PET-OMAD-S (machine-learned potential) predicts that CuInSn [Fmm2] has a transverse elastic wave velocity in the polycrystal of 1.570 km/s and a θD^el of 190.8 K.
r2SCAN predicts that Eu2H3I [P-3m1, #164] has a lowest optical phonon frequency at Γ (imaginary shown as negative) of 73.18 cm-1.
PET-OMat-S (machine-learned potential) gives GaTaO4 [C2/m, #12] (remark: without LO-TO splitting) a maximum zone-center phonon frequency (no LO-TO splitting) of 905 cm-1.
GFN1-xTB (tight binding) predicts that In2AlP2As [P3m1, #156] has a GH of 22.38 GPa, an isotropic Young's modulus in the Voigt–Reuss–Hill (VRH) scheme of 59.97 GPa, an elastic stiffness constant C11 of 96.72 GPa, an elastic stiffness constant C12 of 47.64 GPa, an elastic stiffness constant C13 of 41.92 GPa and an elastic stiffness constant C33 of 105.1 GPa.
PBEsol gives La4RhCu3 [Pmm2, #25] a volume of 24 Å³/atom.
optB88-vdW gives Mn2CuCoSe4 [P-42m] (remark: doubtful) a density of electronic states g(E) within roughly 0.2 eV on either side of the Fermi level of 0.509 states/eV per atom, a spin polarization ratio near the Fermi energy of 84.71 % and a max. atomic spin moment ms of 3.495 Bohr magnetons.
r2SCAN gives Ni5Ir [P4/mmm, #123] an E_form of 0.1 eV per atom.
PET-OMAD-S (machine-learned potential) gives Sc4SnGeSe2 [P2/m, #10] a bulk modulus of 75 GPa.
LDA predicts that ZrCuAl [Imma, #74] (remark: doubtful: a missing or small moment may come from starting with too little spin, or none) has a net magnetic moment μ of 0.0 μ_B/atom.
r²SCAN-L gives Ag4TiGeSe2Te4 [Cm, #8] (remark: doubtful: the gap is so narrow that the bands may be crossed or inverted) a computed Eg^dir of 0.379 eV.
HSE06 gives B5N2PAs2 [R3m, #160] (remark: doubtful: it includes the strain energy of another functional's geometry) an E_form of -0.1 eV per atom.
PBEsol gives vacancy-ordered double perovskite Rb2SeBr6 (+1.2% [111] uniaxial strain) a strain energy per atom of 0.274 meV/atom and a σ (uniaxial, tension positive) of 0.256 GPa.
LDA predicts that TiCoCuZn [F-43m, #216] has a net magnetic moment μ of 0.0 μ_B/atom.
r2SCAN predicts that Lu3PBi2 [P-3m1, #164] (-2.25% biaxial strain parallel to (0001)) has a computed bandgap energy of 0.0 eV.
LDA gives C2H6ISb [Pbca, #61] a computed Eg^dir of 2.482 eV.
PBEsol gives La2Pt2Pd4B [I4/mmm, #139] (+1% biaxial strain parallel to (001)) a volume of 17 Å³/atom.